Crystal & Space group & Case & Theory & Energy of formation [eV per atom] \\
\hline
KAlTe2 & P3m1 & - & BLYP & -0.73 \\
Bi$_{2}$InSb$_{3}$S$_{9}$ & - & free-standing 2D crystal & PET-MAD-S 1.6 (machine-learned potential) & -0.39 \\
Pd3Ag3Sn2 & Pmm2 & - & PET-MAD-S 1.6 (machine-learned potential) & -0.21 \\
AuNi$_{3}$ & #47 & - & PBEsol & 0.09 \\